## quartz (silicon(IV) oxide) in P3₂21, Al_{Si}–Fᵢ, charge +1, spin 1/2, about C1 symmetry, nucleus: O with 2 Si at 1.59 to 1.63 Å, 2.62 Å from the atom with the most spin
HSE results
remark: a lower, rearranged state exists; HSE06, which gave the structure, may spread the hole too far
principal component of A(¹⁷O) with the smallest absolute value: 3.12 MHz
intermediate-magnitude principal value of the ¹⁷O hyperfine tensor: 3.43 MHz
largest-magnitude principal value of the ¹⁷O hyperfine tensor: -8.44 MHz
core correction A1c to the ¹⁷O Fermi-contact hyperfine coupling: 3.07 MHz

## alpha-aluminium oxide in R-3c, v_{Al}, charge +3, spin 2, about C1 symmetry, nucleus: O with 4 Al at 1.87 to 1.99 Å, 2.31 Å from the atom with the most spin
HSE results
remark: a lower, rearranged state exists; the state is in doubt; the ground state is unsure
principal component of A(¹⁷O) with the smallest absolute value: -0.96 MHz
intermediate-magnitude principal value of the ¹⁷O hyperfine tensor: -1.07 MHz
largest-magnitude principal value of the ¹⁷O hyperfine tensor: -18.8 MHz
core correction A1c to the ¹⁷O Fermi-contact hyperfine coupling: 4.85 MHz